DFT-r2SCAN run on amorphous InGaZnO4 of low density (5.53 g/cm³), In atom (bonded to 5 O; 2.74 Å from the defect) at an O vacancy holding two H (charge +2; as one H on metal and a hydroxyl; the missing O was bonded to 2 In and 1 Zn; nearest metals In at 2.1 Å, In at 2.1 Å, Zn at 2.6 Å, Zn at 3.6 Å and Zn at 3.6 Å) (remark: not checked against measurements; a learned potential made the glass; without the cell's charged background, about 0.2 eV higher per unit of positive charge; with the core hole its sign may differ) finished: initial-state In 1s core-level shift (CLS) from the mean In binding energy in the defect-free film = 0.37 eV, initial-state In 1s core-level binding energy shift relative to the same atom in the defect-free structure = 0.43 eV